Computed values

AuNa₃O₂ (space group C2/m, no. 12) was studied in r2SCAN meta-GGA, where its D_calc equals 4.54 g/cc and its ΔE vs. competing phases equals 19 meV atom⁻¹.
Within r2SCAN meta-GGA, Zn₂Co₃ (space group P4₁2₁2, no. 92) is found to have a ΔE_f of 0.0 eV atom⁻¹.
Within DFT (PBE), InCe₃P (space group Pm3̄m, no. 221) is found to have a magnetic moment per atom of 0.5 μB/atom.
Within r2SCAN meta-GGA, Ni₂BaS₂ (space group I4/mmm, no. 139) is found to have a ΔE_f of -1.0 eV atom⁻¹.
Within r2SCAN meta-GGA, PdLi₂ (space group P6/mmm, no. 191) is found to have a D_calc of 4.82 g/cc, a ΔE vs. competing phases of -30 meV atom⁻¹, a cohesion energy of 2.76 eV atom⁻¹ and a DOS at the Fermi level of 0.23 per eV per atom.
TiRhAl (space group Pnma) was studied in r2SCAN meta-GGA, where its magnetic moment per atom equals 0.1 μB/atom.
Within r2SCAN meta-GGA, Au₇Nb₅ (space group P3m1, no. 156) is found to have a D_calc of 14.74 g/cc, a cohesion energy of 4.81 eV atom⁻¹ and a DOS at the Fermi level of 0.52 per eV per atom.
Sr2NiIrO6 (space group I4/m) was studied in r2SCAN meta-GGA, where its largest atom-resolved magnetic moment equals 1.65 μ_B, its net magnetization equals 0.00 T and its magnetic energy difference ΔE = E_other − E_FM (lowest-energy other order) equals -16 meV per magnetic atom.
Within r2SCAN meta-GGA, cubic double perovskite Sr2MgTeO6 (space group Fm-3m) is found to have a magnetic moment per atom of 0.0 μB/atom.
Within r2SCAN meta-GGA, Fe₄TiHf (space group F4̄3m, no. 216) is found to have a volume of 14 Å³ per atom.
FeLiCl₃ (space group Fddd, no. 70) was studied in r2SCAN+rVV10, where its volume equals 19 Å³ per atom.
Within r2SCAN+U, VNaO₂ (space group I4₁/amd, no. 141) is found to have a computed bandgap of 1.1 eV.
Cu₂B₂SeS₃ (space group C2, no. 5) was studied in r2SCAN+rVV10, where its magnetic moment per atom equals 0.0 μB/atom.
LuOCl (space group Pmmn, no. 59) was studied in r2SCAN+rVV10, where its volume equals 21 Å³ per atom.
Within DFT (PBE), AlCr₃Si₅ (space group C2, no. 5) is found to have a D_calc of 4.89 g/cc, a ΔE vs. competing phases of 8 meV atom⁻¹, a cohesion energy of 4.62 eV atom⁻¹ and a DOS at the Fermi level of 0.50 per eV per atom.
AlCaPO (space group P4/nmm, no. 129) was studied in r2SCAN meta-GGA, where its D_calc equals 2.27 g/cc, its ΔE vs. competing phases equals 602 meV atom⁻¹, its cohesion energy equals 4.50 eV atom⁻¹ and its DOS at the Fermi level equals 0.27 per eV per atom.
Within r2SCAN meta-GGA, MnNaSb (space group P4/nmm, no. 129) is found to have a magnetic moment per atom of 0.0 μB/atom.
OsTl₂SbO₆ (space group Imm2, no. 44) was studied in r2SCAN meta-GGA, where its largest atom-resolved magnetic moment equals 1.16 μ_B, its net magnetization equals 0.00 T, its unsigned degree of spin polarisation at E_F equals 0.0 % and its magnetic energy difference ΔE = E_other − E_FM (lowest-energy other order) equals -109.7 meV per magnetic atom.
Within r2SCAN meta-GGA, Al₂OsNi (space group P4/mmm, no. 123) (spin polarisation off) is found to have a ΔE_f of -0.6 eV atom⁻¹.
Within DFT (PBE), Zn₆Zr₂Ca (space group P6/mmm, no. 191) is found to have a magnetic moment per atom of 0.0 μB/atom.
HfHgCu₂Te₄ (space group P3₁, no. 144) was studied in HSEsol, where its computed bandgap equals 1.9 eV.
Within DFT (PBE), Ir₄YB₄ (space group P4₂/nmc, no. 137) is found to have a volume of 12 Å³ per atom.
MnCo₄Se₄ (space group R3m, no. 160) was studied in r2SCAN meta-GGA, where its magnetic moment per atom equals 0.6 μB/atom.
BaCrO2 (space group Cmcm) was studied in r2SCAN+U+rVV10, where its volume equals 17 Å³ per atom.
AlZr₃N (space group Cmcm, no. 63) was studied in rev-vdW-DF2, where its volume equals 17 Å³ per atom.
Within r2SCAN meta-GGA, K2NaBF6 (space group Fm-3m) is found to have a magnetic moment per atom of 0.0 μB/atom.
Within DFT (PBE), Ir₃ScH (space group Pm3̄m, no. 221) is found to have a D_calc of 16.21 g/cc, a ΔE vs. competing phases of 37 meV atom⁻¹, a cohesion energy of 6.12 eV atom⁻¹ and a DOS at the Fermi level of 0.66 per eV per atom.
Within r2SCAN meta-GGA, CuNi₂Sc₂Si₅ (space group Ibam, no. 72) is found to have a ΔE_f of -0.6 eV atom⁻¹.
Ta₅C₄ (space group I4/m, no. 87) was studied in DFT (PBE), where its D_calc equals 14.39 g/cc, its ΔE vs. competing phases equals 23 meV atom⁻¹, its cohesion energy equals 8.63 eV atom⁻¹ and its DOS at the Fermi level equals 0.33 per eV per atom.
Pb2PdBr6 (space group P21/c) was studied in r2SCAN+rVV10, where its D_calc equals 6.35 g/cc, its ΔE vs. competing phases equals 1 meV atom⁻¹ and its cohesion energy equals 3.01 eV atom⁻¹.
Ba3Ca3P2S4 (space group P-62m) was studied in HSEsol, where its volume equals 27 Å³ per atom.
Hg₂Ba (space group P6/mmm, no. 191) was studied in r2SCAN meta-GGA, where its D_calc equals 9.24 g/cc, its ΔE vs. competing phases equals -57 meV atom⁻¹, its cohesion energy equals 1.57 eV atom⁻¹ and its DOS at the Fermi level equals 0.83 per eV per atom.